DFT results

Task: estimate the GGA-PBEsol result for Hf$_2$ZrB$_2$C$_2$ (R3m, No. 160).
Answer: resistivity at 300 K of a square wire 8 nm wide, with spin-orbit coupling 37.5 μΩ cm